(0001) face of ruthenium with 25% of its hcp hollows filled by oxygen in a 2×2 superstructure, surface Ru atom (bonded to O and 9 Ru, and to 2 C and Cr of the adsorbate; 0.9 Å below the adsorbate-free surface's top heavy atom) beside reacted Cr(CO)6 (split into C5CrO5 (on Ru) and CO (on Ru)), adsorbed at a surface density of 0.99 × 10¹⁴ per cm² by r2SCAN+rVV10 (remark: other products may be lower) -> internuclear distance of the ruthenium-oxygen bond 2.05 Å, smallest bonded Ru–Ru distance 2.63 Å, length of the longest ruthenium–ruthenium bond 2.83 Å, ruthenium–carbon bond distance to the adsorbate 2.25 Å, ruthenium–chromium bond distance to the adsorbate 2.69 Å